Simulation summary

Ta₄Co₅ [I4/mmm, No. 139] was studied in EAM (force field), where its Hill shear modulus equals 68.61 GPa, its Young's modulus (Voigt–Reuss–Hill average) equals 185.4 GPa, its elastic stiffness constant C11 equals 315.1 GPa, its elastic stiffness constant C12 equals 104.5 GPa, its elastic stiffness constant C13 equals 194.2 GPa and its elastic stiffness constant C33 equals 256.9 GPa. A neutral Ir vacancy in IrBiTe [P213] (48-atom cell, from the pure elements) was studied in DFT-r2SCAN, where its E_form equals 2.14 eV. Within DFT-PBEsol, a neutral W vacancy in D019 WIr3 [P63/mmc] (24-atom cell) is found to have a D(E) averaged from about 0.4 eV below to about 0.4 eV above EF of 0.560 states/eV per atom. The (100) facet of Ti₂PdSi₂ [P4/mbm, No. 127] (12.4 Å film) was studied in DFT-r2SCAN, where its D(E) averaged from about 0.2 eV below to about 0.2 eV above EF equals 0.652 states/eV per atom. Zn₄SiGe₃O₁₂ [R3, No. 146] was studied in SCAN+rVV10 (remark: doubtful: it includes the strain energy of another functional's geometry), where its formation energy per atom equals -1.93 eV per atom. Within rVV10, a sheet of ZrTeS4 [P2/m] (2 layers) is found to have an E_vac − E_CBM of 5.04 eV. Substitutional Lu on the Zr site in ScZrF₆ [Fm3̄m, No. 225] (1 in 4) was studied in DFT-r2SCAN, where its D(E) averaged from about 0.4 eV below to about 0.4 eV above EF equals 0.547 states/eV per atom. YbGd₂In₃ [P3̄m1, No. 164] was studied in DFT-PBEsol, where its largest local magnetic moment (spin contribution) equals 7.046 μ_B. The (111) facet of AuGa₂ [Fm3̄m, No. 225] (14.0 Å film) was studied in WC (remark: doubtful: it includes the strain energy of another functional's geometry), where its surface energy per unit area equals 0.77 J/m^2. The (100) facet of Ca₂MgNi₂ [Immm, No. 71] (12.4 Å film) was studied in DFT-PBEsol, where its work function equals 3.19 eV. Within vdW-DF-C09, a film with its surfaces parallel to the (100) planes of Fe₂RhAu (about 8 Å thick ({110} on the underlying tetragonal axes), with Ag for the outermost Au) is found to have a D(E) averaged from about 0.2 eV below to about 0.2 eV above EF of 0.975 states/eV per atom, a spin polarisation near the Fermi level of -52.20 % and a largest local magnetic moment (spin contribution) of 3.055 μ_B. Within DFT-r2SCAN, Cd₂GeSiP₄ [I4̄, No. 82] is found to have an atomic volume of 21.8 Å3/atom. Within v2-sregTM, the (110) surface of Zr2PdGa [P4/mmm] (10.7 Å film) is found to have a D(E) averaged from about 0.2 eV below to about 0.2 eV above EF of 0.828 states/eV per atom. The neutral S self-interstitial in BaCu₃S₃ [Pm3̄n, No. 223] (28-atom cell) was studied in DFT-r2SCAN, where its D(E) averaged from about 0.4 eV below to about 0.4 eV above EF equals 0.363 states/eV per atom. The (112̄0) facet of Nb₂SC MAX phase (8.2 Å film) was studied in AM05 (remark: doubtful: it includes the strain energy of another functional's geometry), where its surface energy per unit area equals 2.18 J/m^2. Within DFT-r2SCAN, MgSnGeO3 [Cm] is found to have a mh* (harmonic average over directions) of 1.752 m0 and a median energy of optical excitations of 5.532 eV.